DD-RSH-CAM gives an Ir_Zn center in zinc telluride a nearest-neighbor Ir-Te distance (charge state +2) of 2.54 Å, an off-centre displacement of the Ir atom at charge +2 of 0.03 Å, a nearest-neighbor Ir-Te distance (charge state +1) of 2.55 Å, an off-centre displacement of the Ir atom at charge +1 of 0.32 Å, a nearest-neighbor Ir-Te distance (charge state 0) of 2.61 Å and an off-centre displacement of the Ir atom at charge 0 of 0.04 Å.